## ordered Hf₀.₅Zr₀.₅O₂ (space group Pc), germanium-on-hafnium substitution, total magnetization (μB): 1 for q = +1, 0 for q = 0
HISS + one-dimensional multiphonon theory with HSE06 coupling results
remark: the carrier changes its orbital on the way; the host also self-traps holes; from an extrapolated curve; near or past the s-wave limit, so it only shows fast capture; such values missed their lab check badly, and real capture can be far faster
direct MPE hole capture cross section at 300 K (initial charge 0): 1.6e-14 cm²

## amorphous multicomponent oxide with In, Ga and Zn cations in a mole ratio of 1:4:1, Ga atom (with a share of the trapped electrons; neighbours O at 1.96, 1.96 and 1.96 Å; nearest metal In at 2.67 Å; 1.53 Å from the defect) at an O vacancy with one H 2.0 Å away (charge -1; as H on metal; the missing O was bonded to 1 In and 2 Ga; the metals nearest to the vacant site are Ga at 1.5 Å, In at 1.6 Å, Ga at 2.3 Å, Ga at 3.3 Å and Zn at 3.6 Å)
HSE06 ΔSCF on r²SCAN geometries results
remark: not checked against measurements; a learned potential made the glass; metals trap two of the electrons, and in HSE06 such forms are almost never as stable as charge +1; without the cell's charged background, about 0.2 eV higher per unit of positive charge
Ga 2p core-level shift (CLS) from the mean Ga binding energy in the pristine film: 0.20 eV